* MFM capacitor at 0 V (ferroelectric: tetragonal P4mm PbTiO₃ (001), both electrodes: Al (001)), 17 cation planes thick, ending in PbO, fcc Al strained to fit the film, abrupt single-domain model: r2SCAN+rVV10 (remark: not checked against measurements; sensitive to the k-mesh; a band edge is near the Fermi level in r2SCAN+rVV10, so carriers may spill into the film) electric displacement field in the film's middle 87.7 μC/cm²
* MFM capacitor at 0 V (ferroelectric: tetragonal P4mm KNbO₃ (001), both electrodes: Ir (001)), 17 cation planes thick, ending in NbO2, fcc Ir strained to fit the film, abrupt single-domain model: r2SCAN+rVV10 (remark: not checked against measurements; sensitive to the k-mesh; carriers spilled into the film in r2SCAN+rVV10, so barriers and fields reflect a pinned band edge, not the interface) electric displacement field in the film's middle 24.6 μC/cm²
* a shorted capacitor of tetragonal (P4mm) KNbO3 (001) between Ag(001) electrodes, 16 cation planes thick, ending in NbO2 below and KO above, fcc Ag strained to fit the film, abrupt single-domain model, polarized toward the top interface: r2SCAN+rVV10 (remark: not checked against measurements; sensitive to the k-mesh; carriers spilled into the film in r2SCAN+rVV10, so barriers and fields reflect a pinned band edge, not the interface) electric displacement field in the film's middle 47.6 μC/cm²
* a shorted capacitor of tetragonal (P4mm) KNbO3 (001) between RuO2-ended SrRuO3(001) electrodes, 17 cation planes thick, ending in KO, cubic perovskite SrRuO3 strained to fit the film, abrupt single-domain model: r2SCAN+rVV10 (remark: not checked against measurements; sensitive to spin) electric displacement field in the film's middle 25.3 μC/cm²
* shorted thin-film capacitor of wurtzite-structured Al₀.₆₇Sc₀.₃₃N(0001) with Co-terminated CoAl(001) as top and bottom electrodes, monodomain layer 8 cation planes thick, lower-fraction cation ordered into zigzag chains, abrupt junctions, CoAl (CsCl prototype) strained to be commensurate with the layer: r2SCAN+rVV10 (remark: not checked against measurements; sensitive to spin) electric displacement field in the film's middle 94.5 μC/cm²
* a shorted capacitor of tetragonal (P4mm) PbTiO3 (001) between SrO-ended SrRuO3(001) electrodes, 17 cation planes thick, ending in TiO2, cubic perovskite SrRuO3 strained to fit the film, abrupt single-domain model, with Zr in place of all the outermost cations at its top interface, polarized away from the top interface: r2SCAN+rVV10 (remark: not checked against measurements; sensitive to spin; carriers spilled into the film in r2SCAN+rVV10, so barriers and fields reflect a pinned band edge, not the interface) electric displacement field in the film's middle 65.4 μC/cm²
* capacitor stack at 0 V (film: wurtzite GaN (0001), both electrodes: B-terminated ZrB₂ (0001)), ferroelectric: 8 cation layers, single domain, electrodes: AlB₂-type ZrB₂ strained to the ferroelectric, interfaces: abrupt: r2SCAN+rVV10 (remark: not checked against measurements; sensitive to the k-mesh; a band edge is near the Fermi level in r2SCAN+rVV10, so carriers may spill into the film) electric displacement field in the film's middle 140.6 μC/cm²
* t-KNbO₃(001) (space group P4mm) between Rh-terminated RhAl(001) electrodes in short circuit, 17 cation layers, NbO₂-terminated, CsCl-type RhAl strained to match the film, abrupt interfaces, single domain: r2SCAN+rVV10 (remark: not checked against measurements; the electrode is strained by up to 5.6%; sensitive to the k-mesh; carriers spilled into the film in r2SCAN+rVV10, so barriers and fields reflect a pinned band edge, not the interface) electric displacement field in the film's middle 30.3 μC/cm²
* short-circuited thin-film capacitor of (001)-oriented P4mm BaTiO₃ contacted by the RuO₂ planes of two SrRuO₃(001) electrodes, 17 cation planes thick, ending in BaO, cubic perovskite SrRuO3 strained to fit the film, abrupt single-domain model, with Ca in place of all the outermost cations at its top interface, polarized toward the top interface: r2SCAN+rVV10 (remark: not checked against measurements; sensitive to spin) electric displacement field in the film's middle 22.3 μC/cm²